| crystal | system | functional | remark | height z (z = 0 at the top heavy atom of the adsorbate-free surface) [Å] |
|---|---|---|---|---|
| fluorinated monoclinic HfO2(-111), with 18.3 F per nm² | N atom (bonded to 2 C and Ta; N-C 1.45 Å, N-Ta 2.04 Å) of intact adsorbed Ta(NMe2)5, coverage 0.76 per nm² | r²SCAN+rVV10 | the surface is metastable, as it has a lower form; a bond of the surface opens | 4.9 |